- burnt lime: rigid-ion Morse (force field) bulk modulus 120 GPa; vs observed: bulk modulus = 111 GPa (halite, static compression)